Calculated properties

formula & symmetry & method & remark & magnetic moment per atom [μB per atom] \\
\hline
cubic cesium thallium chloride (Cs$_3$TlCl$_4$) & Im$\bar{3}$m & r2SCAN+rVV10 & - & 0.00 \\
orthorhombic BiB$_3$O$_6$ & Pca2$_1$ & r2SCAN & - & 0.00 \\
orthorhombic titanium cobalt germanide (TiCoGe) & Pnma & r2SCAN & - & 0.28 \\
tetragonal PtPb$_2$ intermetallic & I4/mcm & r2SCAN+rVV10 & - & 0.00 \\
Mo$_2$Ni$_3$Si Laves phase & - & r2SCAN & the magnetic order is undecided & 0.24 \\
rhombohedral rhenium cobalt silicide (ReCo$_3$Si$_4$) & R3 & r2SCAN & - & 0.25 \\
ZrCu3As2 & P-3m1 & r2SCAN & - & 0.00 \\
Mg5Cu3Sb5 & P3m1 & r2SCAN & - & 0.00 \\
hexagonal cerium silver silicide (CeAgSi) & P$\bar{6}$2m & r2SCAN & - & 0.00 \\
cubic LaPt intermetallic & Pm$\bar{3}$m & r2SCAN & - & 0.00 \\
beta-brass (CuZn) & - & r2SCAN & - & 0.00 \\
BaSi2O2N2 & Cmc21 & r2SCAN & - & 0.00 \\
Ba2CaAl2Ge2 & Immm & PBE & - & 0.00 \\
orthorhombic lanthanum nickel antimonide (La$_2$NiSb) & Pnma & r2SCAN+rVV10 & - & 0.00 \\
rhombohedral Zr$_2$AsS$_2$ & R$\bar{3}$m & r2SCAN+rVV10 & - & 0.00 \\
tetragonal scandium magnesium zirconium arsenide (Sc$_2$MgZrAs$_4$) & I4/mmm & r2SCAN & - & 0.00 \\